Calculated properties

r²SCAN predicts that CuZn8 (space group No. 139) has a 400–700 nm absorption cross section per volume of a sphere in water in the small-particle limit of 8.0 μm²/μm³ and a 700–1350 nm absorption cross section per volume of a sphere in water in the small-particle limit of 0.88 μm²/μm³.

r²SCAN gives Mg4RhPd2Au (space group R-3m) a 400–700 nm absorption cross section per volume of a sphere in water in the small-particle limit of 25 μm²/μm³ and a 700–1350 nm absorption cross section per volume of a sphere in water in the small-particle limit of 4.3 μm²/μm³.

r²SCAN gives SrLa2YIr (space group No. 123) a 400–700 nm absorption cross section per volume of a sphere in water in the small-particle limit of 22 μm²/μm³ and a 700–1350 nm absorption cross section per volume of a sphere in water in the small-particle limit of 7.5 μm²/μm³.

r²SCAN gives ScPdAs (space group P63mc) a 400–700 nm absorption cross section per volume of a sphere in water in the small-particle limit of 9.4 μm²/μm³ and a 700–1350 nm absorption cross section per volume of a sphere in water in the small-particle limit of 3.3 μm²/μm³.